PrNiB4 (I4/mmm): calculated and measured properties

Lattice constant c
- calculated, DFT-PBE: 8.662 Å
- expt.: 8.67 Å (298 K)

Lattice constant a
- calculated, DFT-PBE: 7.708 Å
- expt.: 7.683 Å (298 K)